Simulation summary

glassy Ga0.5Hf0.5O1.75 / DFT-r2SCAN (remark: a learned potential made the glass) / static relative permittivity 14.4
glassy As0.09Sb0.19Te0.65Se0.07 / r2SCAN with HSE06's shift (remark: a learned potential made the glass; this method failed a lab check: Tauc gap, between like materials) / calculated Tauc optical gap 0.632 eV
glassy Al0.83Si0.17O1.58 / r2SCAN with HSE06's shift (remark: a learned potential made the glass) / calculated Tauc optical gap 5.79 eV / index of refraction at 633 nm 1.645
glassy Zn0.52Sn0.42Mg0.06O1.42 / r2SCAN+rVV10 (remark: a learned potential made the glass) / density 6.046 g/cm³ / elastic modulus (E) 111 GPa / average number of nearest neighbors per cation 5.05 / bond length (mean) 2.038 Å / energy of formation -1.74 eV atom⁻¹
glassy In0.19Ge0.38Se0.43 / r2SCAN with HSE06's shift (remark: a learned potential made the glass; this method failed a lab check: Tauc gap, between like materials) / calculated Tauc optical gap 0.373 eV
glassy Y0.51Si0.49O1.75 / r2SCAN+rVV10 (remark: a learned potential made the glass) / density 3.978 g/cm³ / elastic modulus (E) 101 GPa / average number of nearest neighbors per cation 5.33 / bond length (mean) 2.066 Å / energy of formation -3.44 eV atom⁻¹
a-As–Sb–Te–Se (39 at.% As, 6 at.% Sb, 22 at.% Te and 33 at.% Se) / r2SCAN+D3 (remark: a learned potential made the glass) / calculated Eg excluding tail states 1.28 eV
glassy Ta0.72Zn0.13Ba0.08Hf0.07O2.15 / r2SCAN+rVV10 (remark: a learned potential made the glass) / density 7.535 g/cm³ / elastic modulus (E) 90.8 GPa / average number of nearest neighbors per cation 5.80 / bond length (mean) 2.076 Å / energy of formation -2.99 eV atom⁻¹
glassy Si0.71Al0.21Y0.08O1.86 / a learned potential / density 2.500 g/cm³ / atomic density (N) 68.88 atoms/nm³ / coordination number averaged over all cations 4.207
glassy Ge0.45As0.08Te0.19Se0.28 / r2SCAN with HSE06's shift (remark: a learned potential made the glass; this method failed a lab check: Tauc gap, between like materials) / calculated Tauc optical gap 0.555 eV
amorphous Sn56In44 oxide / r2SCAN with HSE06's shift (remark: a learned potential made the glass) / index of refraction at 633 nm 2.094
glassy La0.53Si0.3Ta0.17O1.82 / DFT-r2SCAN (remark: a learned potential made the glass) / static relative permittivity 16.8
amorphous Sb60Ge10Se30 / r2SCAN with HSE06's shift (remark: a learned potential made the glass; this method failed a lab check: Tauc gap, between like materials) / calculated Tauc optical gap 0.353 eV
glassy aluminum silicon oxynitride (Si/(Al+Si) = 0.38, N/(N+O) = 0.19) / r2SCAN+rVV10 (remark: a learned potential made the glass) / density 2.941 g/cm³ / elastic modulus (E) 145 GPa / average number of nearest neighbors per cation 4.30 / bond length (mean) 1.768 Å / energy of formation -2.70 eV atom⁻¹
glassy Ge0.4Te0.498Se0.102 / r2SCAN+D3 (remark: a learned potential made the glass) / ΔEf 0.0137 eV atom⁻¹
glassy In0.72Ga0.15Hf0.13O1.57 / r2SCAN with HSE06's shift (remark: a learned potential made the glass) / index of refraction at 633 nm 2.083